Calculated properties

compound & space group & case & theory & remark & principal ⁵⁷Fe hyperfine value (smallest in size) [MHz] & principal ⁵⁷Fe hyperfine value (middle in size) [MHz] & principal ⁵⁷Fe hyperfine value (largest in size) [MHz] & core-polarization part of the isotropic ⁵⁷Fe hyperfine coupling [MHz] \\
\hline
wurtzite GaN & P6$_{3}$mc, hexagonal & complex formed by Fe at the Ga position and B at the Ga position, charge +1, spin 3, about C1 symmetry, nucleus: Fe with 4 N at 1.94 to 2.06 Å, part of the defect and with the most spin & HSE06 & transition-metal guests' couplings missed their lab check; a state with opposed spins is lower; not HSE06's ground state; the orbital term is left out, and may be large & -12.6 & -12.7 & -13.1 & -22.9 \\
zinc blende Si$_{0.5}$Ge$_{0.5}$ & F$\bar{4}$3m, cubic & Fe at the Si position, an ordered alloy, charge -1, spin 5/2, about Td symmetry, nucleus: Fe with 4 Ge at 2.43 Å, part of the defect and with the most spin & HSE06 & transition-metal guests' couplings missed their lab check; the ground state is unsure; the orbital term is left out, and may be large & -6.27 & -6.27 & -6.27 & -23.4 \\